Simulation summary

| formula | symmetry | method | remark | energy of formation [eV per atom] | observed |
|---|---|---|---|---|---|
| GeMn2 | I4/mmm | LDA | doubtful: it includes the strain energy of another functional's geometry | 0.20 | - |
| W4S3Te5 | Cm | PET-OMat-S (machine-learned potential) | doubtful: it includes the strain energy of another functional's geometry | -0.32 | - |
| CoPt2 | I41/amd | PET-OMat-S (machine-learned potential) | - | -0.09 | - |
| GaPdSc | P-62m | PET-OMat-S (machine-learned potential) | - | -0.87 | - |
| BrCl5Cs2Ge | I4mm | PBEsol | - | -1.47 | - |
| Y5RuAg4 | P4/mmm | PBEsol | - | -0.34 | - |
| B20 OsSi | - | PBEsol | - | -0.41 | formation enthalpy -65.2 kJ/mol, or -0.338 eV/atom (298 K) |
| PtPd3P | C2/m | r²SCAN+SOC | doubtful: it includes the strain energy of another functional's geometry | -0.40 | - |
| GeLaNPd | P4/nmm | LDA | doubtful: it includes the strain energy of another functional's geometry | -1.09 | - |
| VWAl | P3m1 | r²SCAN-L | doubtful: it includes the strain energy of another functional's geometry | -0.17 | - |
| TaV2Ge6 | C222 | r²SCAN | - | -0.14 | - |
| MoBr2Cl2 | C2/m | r²SCAN+rVV10 | - | -1.03 | - |